interstitial C near the interface of SiO<sub>2</sub> on the polar faces of 4H-SiC, 0.5 Å into the 4H-SiC from interface 1, the Si face, (0001), of 4H-SiC against SiO2, bonded to 2 C + 1 Si at charge +2, bonded to 1 C + 3 Si at charge -2 by HSE06 (remark: one site in one model; this method missed its lab check) → vertical (+2 → +1) level relative to the valence band maximum of 4H-SiC 1.41 eV, reorganization energy in the final charge state, q = +2 → +1 0.60 eV, vertical (+1 → +2) level relative to the valence band maximum of 4H-SiC 0.17 eV, reorganization energy in the final charge state, q = +1 → +2 0.64 eV, ΔQ = (Σ m<sub>i</sub> ΔR_i²)^½ between charge states +2 and +1 1.6 amu^½ Å